Simulation summary

Crystal & Space group & Method & Size of the longitudinal piezoelectric coefficient d along c [pC/N] \\
\hline
Li2PbSiO4 & Pmn21 & r2SCAN, for one domain at 0 K & 5.1 \\